Simulation summary

HSE06 + SOC predicts that the Zn$_{x}$Cd$_{1-x}$Se (x = 0.375)–Zn$_{0.3125}$Cd$_{0.6875}$S$_{0.875}$Se$_{0.125}$ heterointerface, coherently strained to (001)-oriented InP has an electron barrier from the first layer into the second of 0.0729 eV, a hole barrier from the first layer into the second of 0.393 eV, a calculated first layer's gap of 1.62 eV and a calculated second layer's gap of 2.08 eV. r²SCAN+rVV10 gives Pnnm OsAs2(010) on Fd-3m Si(110), fit 2 a work of separation of 2.69 J/m², a shortest distance across of 2.37 Å and an interface dipole of -0.379 eV. r²SCAN+rVV10 predicts that a film of hexagonal NbN(10$\bar{1}$0) on rhombohedral CaCN$_{2}$(01$\bar{1}$2) has a shortest distance across of 2.07 Å and an interface dipole of 1.44 eV. r²SCAN predicts that CaLa5Te8 (I-4) has a formation energy of -1.86 eV/atom. r²SCAN+rVV10 with HSE06 band edges predicts that P63/mmc GaSe(0001) on P63/mmc Al5C3N(0001) has a valence offset (film less substrate) of -0.656 eV and a conduction offset (film less substrate) of -1.16 eV. r²SCAN+rVV10 with HSE06 band edges predicts that a film of tetragonal Bi$_{2}$O$_{2}$Se(103) on cubic Ge(110) has a valence offset (film less substrate) of -1.43 eV and a conduction offset (film less substrate) of -1.16 eV. r²SCAN+rVV10 predicts that a film of tetragonal MnO$_{2}$(101) on tetragonal Ba$_{2}$TiSi$_{2}$O$_{8}$(100) has a work of separation of 1.09 J/m², a shortest distance across of 1.90 Å and an interface dipole of 1.95 eV. r²SCAN+rVV10 gives Fm-3m Al(111) on P212121 ZnO2H2(010) a shortest distance across of 1.88 Å and an interface dipole of 0.178 eV.